Calculated properties

compound; case; functional; remark; result
tetragonal (P42/nmc) Hf0.25Zr0.75O2 with Ti on 3.12% of the cation sites; stress-free, one quasi-random Zr24Hf7TiO64 cell; LDA; not checked against measurements; mean optical permittivity 5.55
Cl-graphene system (single atom, defect-free sheet, no substrate); landing-site geometry; r2SCAN+rVV10; -; "distance from the sheet's mid-plane 2.89 Å; Bader charge of Cl -0.50 e; magnetic moment in the PAW sphere of Cl 0.33 μB; shortest distance from the guest Cl to the sheet's C 2.88 Å; largest displacement of an atom of the sheet 0.02 Å"
MoCl4* on Si-terminated Mo3Si(110) precovered by CH3* at 7.4 nm⁻²; 1.35 nm² surface supercell; optB88-vdW//rev-vdW-DF2; "the layer has a lower arrangement that the search missed; a rough estimate, and no saddle; the path's top lies elsewhere"; energy to press the molecule through the layer, relative to the gas 0.50 eV
amorphous Ga-Zn oxide (Ga:Zn = 1:2); "O atom (bonded to 1 Ga and 2 Zn; 3.17 Å from the defect) at an O vacancy holding two H (charge +2; as one H on metal and a hydroxyl; the missing O was bonded to 1 Ga and 3 Zn; nearest metals Ga at 1.7 Å, Zn at 2.3 Å, Zn at 2.8 Å, Zn at 3.0 Å and Zn at 3.4 Å)"; HSE06 on r2SCAN geometries; "such values missed their lab check; a learned potential made the glass"; quadrupole coupling C_Q of ¹⁷O 4.56 MHz
amorphous In-Ga mixed oxide with a molar In-to-Ga ratio of 1:1; "O atom (bonded to 3 Ga; 3.86 Å from the defect) at an O vacancy holding one H (charge -1; as H on metal; the missing O was bonded to 3 In and 1 Ga; nearest metals Ga at 1.5 Å, In at 2.4 Å, In at 2.4 Å, In at 2.5 Å and Ga at 3.6 Å)"; r2SCAN; "such values missed their lab check; a learned potential made the glass; it may ionize in a larger cell; metals trap two of the electrons, and in HSE06 such forms are almost never as stable as charge +1"; "quadrupole coupling C_Q of ¹⁷O 5.59 MHz; field-gradient asymmetry η 0.24"
a-In–Ga–Zn–O with cation ratio In:Ga:Zn = 1:2:1; "O atom (bonded to 2 In and 1 Zn; 3.02 Å from the defect) at an O vacancy holding one H (charge +1; as H on metal; the missing O was bonded to 1 In and 2 Ga; nearest metals Ga at 1.9 Å, In at 2.1 Å, Ga at 2.4 Å, Zn at 2.8 Å and In at 3.6 Å)"; LAK on r2SCAN geometries; "such values missed their lab check; a learned potential made the glass"; quadrupole coupling C_Q of ¹⁷O 5.52 MHz
Si(100)-(2×1), with one I on each dimer atom; etch step (*Si)2(*SiI)SiI + HF(g) → (*Si)2(*SiI)SiF + HI(g) (HF replacing I), 1.18 nm² cell; r2SCAN+rVV10; "includes the strain of a crowded layer; its k-points omit Γ, so the gap may be too wide"; "highest occupied level of the slab (before the step, relative to vacuum) -5.53 eV; lowest unoccupied level of the slab (before the step, relative to vacuum) -4.13 eV; highest occupied level of the slab (after the step, with any gaseous product gone, relative to vacuum) -5.52 eV"
amorphous In-Zn mixed oxide with a molar In-to-Zn ratio of 2:1; "O atom (bonded to 4 In; 3.54 Å from the defect) at an O vacancy (charge 0; the missing O was bonded to 4 In; nearest metals In at 1.7 Å, In at 2.4 Å, In at 2.5 Å, In at 2.8 Å and Zn at 3.7 Å)"; r2SCAN; "such values missed their lab check; a learned potential made the glass; includes a lasting rearrangement of the glass"; "quadrupole coupling C_Q of ¹⁷O -2.52 MHz; field-gradient asymmetry η 0.88"
polar Pca2_1 Hf0.5Zr0.5O2(001) slab between the Ti faces of two TiN(111) electrodes shorted together; cation-ordered alloy, 8 cation planes thick, rocksalt TiN coherently strained to the film, sharp interfaces, no domain walls, P with respect to cubic fluorite, fluorine excess of 1/2 per outermost cation at the upper interface, P away from that interface; PBEsol with a finer k-mesh on r2SCAN+rVV10 geometries; the same calculation in HSE06 missed its lab check; "electron barrier (interface that the polarization points away from) 0.55 eV; electron barrier (interface that the polarization points toward) 0.32 eV"
a-In–Ga–Zn–O with cation ratio In:Ga:Zn = 1:3:2; "hydroxyl's O at interstitial H (charge -1; with two electrons trapped on metals)"; HSE06 on r2SCAN geometries; "such values missed their lab check; a learned potential made the glass; some sites may ionize in a larger cell; some sites include a lasting rearrangement of the glass; most sites are probably less stable than at charge +1"; size of the quadrupole coupling C_Q of ¹⁷O (mean over the 4 sites where it's bonded to 1 In and 1 Zn) 6.28 MHz
SiH3SiHSiH3 adsorbed on the Si-terminated NbSi2(10-12) surface pre-covered by 16.3 F nm⁻²; 1.53 nm² surface supercell; rev-vdW-DF2; "the surface itself rearranges; the layer rearranges into a lower form than its reference; the layer has a lower arrangement that the search missed; may include a further rebuilding of the surface"; "shortest bond from adsorbate Si to surface Si 2.37 Å; longest Si-H bond length within the adsorbate 1.50 Å; longest Si-Si bond length within the adsorbate 2.36 Å"
monoclinic Ga2O3; Ge-Ca pair (GeGa–CaGa), charge state 0, at two Ga sites coordinated by 6 O at 1.94–2.07 Å and 4 O at 1.84–1.87 Å, respectively; r2SCAN; such values missed their lab check; "initial-state O 1s binding-energy shift from the perfect crystal (one atom 1.0 Å from the defect's centre) 0.11 eV; initial-state O 1s binding-energy shift from the perfect crystal (one atom 2.3 Å from the defect's centre) 0.73 eV; initial-state O 1s binding-energy shift from the perfect crystal (one atom 2.4 Å from the defect's centre) -0.79 eV; initial-state O 1s binding-energy shift from the perfect crystal (one atom 2.5 Å from the defect's centre) -0.49 eV; initial-state O 1s binding-energy shift from the perfect crystal (one atom 2.9 Å from the defect's centre) 0.77 eV; initial-state O 1s binding-energy shift from the perfect crystal (one atom 3.0 Å from the defect's centre) 0.57 eV"
Si on Ga's site with added H near the interface of pseudomorphic Al0.25Ga0.75N on GaN(0001); 4.2 Å into the Al0.25Ga0.75N from interface 1, the Ga face, (0001), of GaN against Al0.25Ga0.75N; r2SCAN; "one site in one model; the passivant doesn't stay bonded at the defect; its depth differs with its charge; not checked against measurements"; passivation reaction energy (negative if exothermic) exchanging atoms with H2 molecules (Fermi level at mid-gap of GaN) 1.23 eV
hydroxylated m-ZrO2(-111) surface at a bridging OH coverage of 4.5 nm⁻²; "band of the antisymmetric Si-C stretch of CH3 bonded to Si (mixed with the rock of CH3 bonded to Si; 2 modes per cell) at the reacting site after the step O-H* + SiMe3(NMe2) → O-SiMe3* + HNMe2, 1.3 nm² supercell"; rev-vdW-DF2; "such values missed their lab check in r2SCAN+rVV10; the product may have lower forms"; harmonic wavenumber (intensity-weighted mean) 666 cm-1
BAs:Si (F-43m, N_Si = 5.7×10²⁰ cm⁻³, 1.56% of B sites); non-SOC calculation, ordered array of neutral impurities, host at its undoped r2SCAN lattice constants; HSE06 on r2SCAN geometries; this method missed its lab check; "calculated change in the band gap (undoped host with as many electrons in jellium) -0.019 eV; optical effective mass (undoped host with as many electrons in jellium) 0.323 m_e; unscreened plasma energy (undoped host with as many electrons in jellium) 1.56 eV"
Pca2₁ HfO2 with Ba on 3.12% and Mo on 3.12% of the cation sites; stress-free, one SQS (Hf30BaMoO64), homogeneous switching, polar layers become spacers and spacers become polar; r2SCAN+rVV10; -; "volume per cation site (at the transition state) 34.66 Å³; calculated band gap (at the transition state) 2.80 eV"